First-principles data

Hf2Zr2Te4Se3S, 2D sheet
functional: GGA-PBE
energy of mixing from Hf2Zr2Se3S5 and Hf2Zr2Te5Se3 as such sheets: 3.565 meV/atom